Computed values

Formula	Symmetry	Theory	Remark	Magnetic moment [μB per atom]
Ti2Ge	I4/mmm	r2SCAN	-	0.00
PrPdHg	P-62m	r2SCAN	4f moments left out	0.00
iron(II) perrhenate	C2/m	r²SCANh	-	0.36
GaAlTe3	Cc	r²SCAN+rVV10	-	0.00